crystal & symmetry & system & functional & remark & heat of formation [eV per atom] & experiment \\
\hline
SiS2 & I4/mcm & - & LDA & - & -0.72 & SiS2 (Ibam): formation enthalpy -250.6 kJ/mol (298 K) \\
TaSn3S8 & P-3m1 & - & HSE06+D3(BJ) & doubtful: it includes the strain energy of another functional's geometry & -0.71 & - \\
C6H18Si2S & C2/c & - & rVV10 & - & -0.29 & - \\
Sc4AsTeSeS & Imma, no. 74 & Imma order with 50% unlike pairs & MACE-MPA-0 (machine-learned potential) & - & -1.53 & - \\
ordered Hg0.5Cd0.5S0.75Te0.25 & P4mm, no. 99 & - & PBEsol+D3(BJ) & doubtful: it includes the strain energy of another functional's geometry & -0.30 & - \\
BaCa2Zn2CdIn & R3m, no. 160 & - & LAK & doubtful: it includes the strain energy of another functional's geometry & -0.29 & - \\
ordered HgS0.5Se0.25Te0.25 & P-4m2, no. 115 & - & HSE06 & doubtful: it includes the strain energy of another functional's geometry & -0.23 & - \\
Y2CoNi4Si3 & P-4m2 & - & mBEEF & doubtful: it includes the strain energy of another functional's geometry & -0.71 & - \\
La3Ni2 & I4/mmm, no. 139 & - & HSE06 & - & -0.16 & - \\
Zr3TiSe8 & Cmmm & - & WC & doubtful: it includes the strain energy of another functional's geometry & -1.14 & - \\
PuOs2Sn2 & I4/mmm, no. 139 & - & mBEEF & doubtful: it includes the strain energy of another functional's geometry & 0.19 & - \\
RaCd2P2 & P-3m1, no. 164 & - & r2SCAN+rVV10 & doubtful: it includes the strain energy of another functional's geometry & -0.67 & - \\
RhGa2 & P4/mmm, no. 123 & - & optB88-vdW & - & -0.39 & - \\
YAl & Cmcm, no. 63 & - & PBEsol & - & -0.42 & - \\
CrNiCo4Al2 & R-3m, no. 166 & - & HSE06 & doubtful: it includes the strain energy of another functional's geometry & -0.13 & - \\
Fe3Ni4 & R3, no. 146 & - & PBEsol & - & 0.00 & - \\
XeF2 & Fm-3m, no. 225 & - & PET-MAD-S 1.6 (machine-learned potential) & doubtful: it includes the strain energy of another functional's geometry & 0.29 & XeF2 (solid, I4/mmm): formation enthalpy -39.2 kcal/mol (298 K) \\
MgGa6Al & P4/mmm, no. 123 & - & r2SCAN & - & 0.05 & - \\
Y4Pt4Ga & C2/m, no. 12 & - & MS-PBEl & - & -1.18 & - \\
Mg2Pt9Pd & P4/mmm, no. 123 & - & rev-vdW-DF2 & - & -0.42 & - \\
TiNb4C4 & I4/m & - & PET-MAD-S 1.6 (machine-learned potential) & - & -0.79 & - \\
MgLa2CoCd & P4/mmm & - & r2SCAN & - & -0.15 & - \\
CdSn2S3 & Cmcm & - & r2SCAN+rVV10 & - & -0.56 & - \\
Mo3Rh2Cu3 & R32, no. 155 & - & LDA & doubtful: it includes the strain energy of another functional's geometry & 0.17 & - \\